Calculated properties

- dissociation of adsorbed CH3OH into adsorbed CH3 and adsorbed OH on Mo(110) bearing 2.3 acetylacetonate ligands per nm², 1.75 nm² cell, acac: acetylacetonate: r2SCAN+rVV10//rev-vdW-DF2 (remark: the same calculation in rev-vdW-DF2 missed its lab check on clean surfaces' barriers; the layer rearranges into a lower form than its reference; the layer has a lower arrangement that the search missed; the barrier may be too low, as DFT didn't follow the whole path) reverse activation barrier from the separately adsorbed products 2.96 eV
- BaZrO3 perovskite with 2 Sc on Zr sites and 1 oxygen vacancy per 8 f.u., minimum-energy configuration among those examined, no residual stress, sp. gr. P4/mmm: r2SCAN+rVV10 (remark: not checked against measurements; its symmetry isn't settled) mean bond length of Ba 2.950 Å, shortest bond of Ba 2.872 Å, effective coordination number of Ba 11.4, largest displacement of Ba from its ideal site 0.03 Å, mean bond length of Zr 2.097 Å, shortest bond of Zr 2.072 Å
- Au diffusion along the coincidence interface of Rh(111) with O-terminated α-quartz SiO2(0001), matched at 13:4 surface cells, rotated by 13.9°, SiO2 strained by -1.5% and -1.5%: r2SCAN (remark: this method missed its lab check; an idealized interface) migration barrier of the pair of substitutional Au and a vacancy on Rh sites (along [-101]) 2.57 eV, migration barrier of the pair of substitutional Au and a vacancy on Rh sites (along [1-21]) 2.57 eV, migration barrier of the Au interstitial or interstitialcy (along [-101]) 2.51 eV, migration barrier of the Au interstitial or interstitialcy (along [1-21]) 2.51 eV
- EtOH adsorbed on fluorinated bixbyite In2O3(111), with 10.1 F per nm², coverage 0.56 per nm², intact: r2SCAN+rVV10 (remark: one of several forms of this termination; a bond of the surface opens) deformation energy of the surface 0.50 eV, deformation energy of the adsorbate 0.11 eV, interaction energy of the deformed adsorbate and surface -2.16 eV, nonlocal dispersion term of the adsorption energy -0.29 eV
- TiSi2 [Fddd], Ag randomly substituted for Ti, 9% of Ti sites, equivalent to 2.9 per 100 total lattice sites, no thermal vibrations, isotropic average: LDA + Kubo-Greenwood on PBEsol geometries residual resistivity 122 μΩ cm, residual resistivity per defect concentration 43 μΩ cm per % of sites
- β-Ga2O3 [C2/m], complex of a calcium substitutional on gallium and a tin substitutional on gallium, charge +1, spin 1/2, on the Ga site with 6 O at a mean 2.00 Å and the Ga site with 6 O at a mean 2.00 Å, about C1 symmetry, nucleus: O with 3 Ga at 1.84 to 1.97 Å, 2.78 Å from the atom with the most spin: r2SCAN on HSE06 geometries (remark: in a test radical the isotropic part was over 25% off the all-electron value) isotropic ¹⁷O hyperfine coupling a -20.8 MHz, axial ¹⁷O hyperfine coupling b (A∥ = a + 2b) -18.2 MHz
- gaseous In(NEtMe)2, name: bis(ethylmethylamido)indium: binary-encounter-Bethe (BEB) theory on Hartree-Fock orbitals with an ωB97M-V threshold (remark: this method missed its lab check; its ionization threshold is unsure) peak total electron-impact ionization cross section 25.0 Å²
- SiGe (F-43m) with Se on 1.56% of the Si sites (3.7×10²⁰ cm⁻³), ordered alloy, periodic array of neutral dopants, at the undoped r2SCAN lattice, site symmetry -43m, no spin-orbit coupling: LAK on r2SCAN geometries (remark: not checked against measurements) calculated band gap of the undoped host 1.111 eV
- CuAlP2S6 monolayer with the CuInP2S6 prototype structure, upward-pointing dipole, relaxed from a polar starting structure: LDA (remark: the same calculation in r2SCAN+rVV10 missed its lab check; another form is lower than the polar one) height of the mobile cation above the layer's middle 1.249 Å
- In-Ga-Zn oxide (amorphous, 1:3:2 metal atomic ratio), O atom (bonded to 2 In, 1 Ga and 1 Zn; 3.69 Å from the defect) at an O vacancy (charge +2; the missing O was bonded to 1 In, 2 Ga and 1 Zn; nearest metals In at 2.1 Å, Zn at 2.3 Å, Ga at 2.4 Å, Ga at 2.4 Å and In at 2.8 Å): HSE06 on r2SCAN geometries (remark: such values missed their lab check; a learned potential made the glass) quadrupole coupling C_Q of ¹⁷O 3.12 MHz
- aqueous-phase attack of the HF2⁻ ion that cleaves the Si–N bond of Si(NH2)2(OH)-NHSiH3 (a cluster representing silicon nitride), associative alternative to the lowest reaction path identified, at 1 M etchant with 4 more explicit waters: LC-ωPBE-D3(BJ)/SMD//B3LYP-D4 (remark: this method missed its lab check; ωB97M-V's Si-N barriers are far below those from measured etch rates) Gibbs energy barrier at 25 °C (largest rise from the reactants or any minimum reached first) 82.7 kJ/mol
- La/W co-doped tetragonal Hf0.5Zr0.5O2 (P42/nmc) with 6.25% La and 3.12% W on the cation sites, zero stress, one Zr15Hf14La2WO64 special quasirandom structure (SQS): r2SCAN+rVV10 (remark: this method missed its lab check) energy relative to the polar Pca21 phase 16.0 meV per formula unit
- (110) facet of MgF2, ligand transfer F* + TiCl4 → Cl* + TiFCl3, which hands Cl to a top Mg atom (originally bonded to 5 F), in-plane supercell area: 1.58 nm2: HSE06-D3(BJ)//r2SCAN+rVV10 (remark: not checked against measurements; the ligand ends on another atom) reaction energy (from the separated reactants to the separated products) 0.08 eV
- cubic Sc2O3 [Ia-3], complex of a magnesium substitutional on scandium and the hydrogen interstitial, ground-state configuration in each charge state: DD-r2SCAN (remark: not checked against measurements) relaxation volume (charge 0) -0.3 Å³, slope of the formation energy with tensile biaxial strain in the (001) plane (charge 0, minimum over orientations) -26 meV/%, slope of the formation energy with tensile biaxial strain in the (001) plane (charge 0, maximum over orientations) 49 meV/%, slope of the formation energy with tensile strain under uniaxial stress along [110] (charge 0, minimum over orientations) -17 meV/%, slope of the formation energy with tensile strain under uniaxial stress along [110] (charge 0, maximum over orientations) 39 meV/%
- bare Pt(111), N atom (in C6H18HfN3; bonded to 2 C and Hf; one of 2 alike) of the adsorbed product of the step Hf(NMe2)4 → Hf(NMe2)3* + NMe2*, coverage 0.94 per nm²: RPBE ΔSCF on r2SCAN+rVV10 geometries (remark: its lab check passed, but had no case like this; the program warned about the relaxation's electronic state; the product may have lower forms) core-level N 1s binding energy (from the Fermi level, calibrated to one measured line) 397.56 eV
- reaction Ir(EtCp)(cod)* → Ir(cyclo[C(CHCH3)CHCHCHCH])(cod)* + H* on Ir(211) precovered with 1.1 (EtCp) per nm², 1.82 nm² cell, cod: 1,5-cyclooctadiene: harmonic transition-state theory on rev-vdW-DF2 (remark: this method missed its lab check on clean surfaces' barriers; the layer rearranges into a higher form than its reference, and a lower one may exist; an adsorbate's ring lies on the surface, and has nearly left its metal; the search may have missed a lower arrangement of the layer; may be too fast, as any rise to the separated fragments isn't counted) log10 of the forward rate constant in s⁻¹ (200 °C) 6.2, log10 of the forward rate constant in s⁻¹ (300 °C) 7.4, log10 of the forward rate constant in s⁻¹ (400 °C) 8.3
- monoclinic HfO2, complex of a carbon substitutional on oxygen and the oxygen vacancy, on O bonded to 4 Hf at 2.20 Å on average and O bonded to 3 Hf at 2.08 Å on average, magnetization 1 μB per cell at charge +3 and 0 μB per cell at charge +2, not the lowest-energy form at charge +3: HSE06 (remark: it has rearranged away from the named sites; one charge is never the lowest (negative U); such barriers missed their lab check, and real ones can be far lower) classical capture barrier from the configuration-coordinate curves (electron capture at charge +3) 1.92 eV, Marcus capture barrier (electron capture at charge +3) 1.72 eV
- Ta [Im-3m], Re randomly substituted for Ta, c = 3.0/100 per lattice site, no phonons, direction-averaged: LDA + Kubo-Greenwood on PBEsol geometries residual resistivity 3.7 μΩ cm, residual resistivity per defect concentration 1.2 μΩ cm per % of sites
- amorphous Ta2O5 with 4.7 OH per nm², C atom (in CH3AlCl; bonded to 3 H and Al) of the adsorbed product of the step O-H* + AlMe2Cl → O-AlMeCl* + CH4, coverage 0.79 per nm²: r2SCAN ΔSCF on r2SCAN+rVV10 geometries (remark: its lab check passed, but had no case like this; one small patch, and a learned potential made the glass; the surface is metastable, as it has a lower form; the product may have lower forms) core-level C 1s binding energy (from the vacuum level of the adsorbate-free surface, calibrated to one measured line) 287.56 eV
- amorphous In-Ga-Zn oxide (In:Ga:Zn = 3:1:1), In atom (bonded to 6 O; 3.24 Å from the defect) at interstitial H (charge +1; as a hydroxyl; nearest metals Ga at 2.4 Å, Zn at 2.4 Å, Zn at 2.7 Å, In at 3.0 Å and In at 3.2 Å): r2SCAN (remark: not checked against measurements; a learned potential made the glass; without the cell's charged background, about 0.2 eV higher per unit of positive charge; with the core hole its sign may differ) initial-state In 1s binding-energy shift (relative to its element's mean in the defect-free film) 0.25 eV, initial-state In 1s binding-energy shift (relative to the same atom without the defect) 0.08 eV
- bare (10-10) β-Si3N4, F atom (in F4W; bonded to W; one of 4 alike) of reacted WF6 (split into F4W (on N) and 2 × F (on Si)), adsorbate coverage of 0.76 per nm²: r2SCAN+rVV10 (remark: other products may be lower) bond length F-W 1.87 Å, height above the adsorbate-free surface's top heavy atom 2.2 Å
- interstitial H in the GeO2/Ge(111) interface region, 6.2 Å into the Ge from interface 1, bonded to 2 Ge at charge +1, bonded to 1 Ge at charge -1: r2SCAN (remark: one site in one model; the same calculation in HSE06 missed its lab check) effective correlation energy U (charge 0) -0.22 eV
- bilayer of GaSe-type In2SeTe (Se-In-In-Te from the bottom) sliding from AbbA BccB to AbbA CaaC stacking, stacking listed bottom to top, anions in uppercase: HSE06-D3(BJ) on r2SCAN+rVV10 geometries (remark: not checked against measurements) change in the electrostatic potential step (vacuum above minus below) 13.5 mV, switchable 2D polarization (half the magnitude of the change in the vertical dipole per area) 0.060 pC/m
- wurtzite ZnO [P63mc], Cu on Zn's site next to Sn on Zn's site, charge +2, spin 1/2, about C1 symmetry, nucleus: O with 1 Sn at 1.95 Å, 2 Zn at 2.04 Å and 1 Cu at 2.30 Å, 2.3 Å from the atom with the most spin: HSE06 isotropic ¹⁷O hyperfine coupling a 2.60 MHz, axial ¹⁷O hyperfine coupling b (A∥ = a + 2b) -0.62 MHz, quadrupole coupling eQVzz/h of ¹⁷O -4.60 MHz, field-gradient asymmetry η 0.41, net spin on the atom (in its Voronoi cell) -0.001 electrons, net p spin on the atom (in its PAW sphere) 0.001 electrons